First-principles data

Formula & Symmetry & Case & Theory & Remark & Result \\
\hline
non-crystalline In-Zn oxide of metal composition In:Zn = 2:1 & - & Zn atom (bonded to 5 O; to 4 O without the defect; 2.28 Å from the defect) at interstitial H (charge +1; as a hydroxyl; nearest metals Zn at 2.3 Å, Zn at 2.4 Å, In at 2.7 Å, Zn at 2.9 Å and In at 2.9 Å) & LAK on r2SCAN geometries & such values missed their lab check; a learned potential made the glass & ⁶⁷Zn quadrupolar coupling constant C_Q -12.1 MHz \\
F-43m phase of SiGe with Mn-for-Ge substitution at 6.25% of the Ge positions (doping level 1.5×10²¹ cm⁻³) & - & atomically ordered alloy, neutral dopants on a regular lattice, r2SCAN cell of the dopant-free crystal, SOC off & r²SCAN & not checked against measurements; its carriers are neither clearly free nor bound; the valence band edge is ill-defined & doping-induced shift of the lowest level of the split valence band edge (majority spin) -0.603 eV; spectral weight w of the lowest-lying sublevel of the majority-spin valence-band edge 38 %; shift of the second-lowest majority-spin VBM-derived level upon doping 0.807 eV; majority-spin spectral weight of the second-lowest VBM sublevel 57 % \\
W & Pm-3n & Re on W's site, the lowest of the inequivalent sites & RPBE on r2SCAN geometries & not checked against measurements & E$_{sol}$(Re) vs. bulk Re -0.24 eV \\
monoclinic ZrO$_2$ & P2$_1$/c & complex of a Sr dopant on a Zr site and a vacancy on the O sublattice, charge +1, spin 1/2, on the O site with 3 Zr at a mean 2.09 Å, about C1 symmetry, nucleus: O with 3 Zr at 2.17 to 2.34 Å and 1 O at 2.24 Å, with the most spin & DD-PBE0 on HSE06 geometries & this charge is never the stable one & isotropic ¹⁷O hyperfine constant A$_{iso}$ -39.0 MHz; anisotropic ¹⁷O hyperfine coupling constant b (A∥ = a + 2b) -110 MHz; ¹⁷O quadrupolar coupling constant C$_Q$ -12.7 MHz; atomic spin population (Voronoi partitioning) 0.721 electrons \\
CO on clean β-Si$_3$N$_4$(10$\bar{1}$0) & - & adsorbed without dissociation, 0.76/nm² & r2SCAN+rVV10 & a bond of the surface opens & E$_{def}$(surface) 1.86 eV; deformation energy of the adsorbate 0.21 eV; interaction energy (E$_{int}$) of the distorted fragments, adsorbate and surface -3.62 eV; non-local van der Waals contribution to the adsorption energy -0.12 eV; adsorption ΔZPE 0.14 eV; highest harmonic wavenumber of the adsorbate 1814 cm⁻¹ \\
Al$_6$Re & Cmcm & complex of an O interstitial and a vacancy on the Al sublattice, vacancy on the 8g Al site, in a hole beside the vacant site & GGA-PBEsol & not checked against measurements & formation energy relative to the most stable O site in the extreme Al-rich limit, where a native defect has zero formation energy 2.49 eV; formation energy relative to the most stable O site in the extreme Re-rich limit, where a native defect has zero formation energy 2.06 eV; ΔE$_f$ relative to the most stable O site (midpoint chemical potentials) 2.28 eV \\
h-BN & P6$_3$/mmc & complex of a B-on-N antisite and a B-on-N antisite, expt. lattice, Q = +1, spin state S = 1/2, point symmetry ≈ Cs & DD-PBE0 on HSE06 geometries & - & total boron spin population 0.66 electrons; total nitrogen spin population 0.34 electrons \\
non-crystalline In-Zn oxide of metal composition In:Zn = 5:1 & - & O atom (neighbours Zn at 1.99 Å (which has 4 O), In at 2.11 Å (6 O), In at 2.12 Å (5 O); 3.23 Å from the defect) at an O vacancy (charge 0; the missing O was bonded to 3 In and 1 Zn; nearest metals In at 2.0 Å, In at 2.2 Å, In at 2.5 Å, Zn at 3.3 Å and In at 3.5 Å) & r2SCAN ΔSCF & not checked against measurements; a learned potential made the glass; it may ionize in a larger cell & O 1s XPS binding energy shift vs. the mean over O atoms in the defect-free film -0.09 eV \\